Q: What does RPBE give for a single Au atom adsorbed on Cu(110) at a biaxial strain of −3% (remark: the same calculation in r2SCAN+rVV10 missed its lab check on metal adatoms)?
A: The adatom adsorption energy, E_ads = E(slab+atom) − E(slab) − E(atom) is -2.840 eV.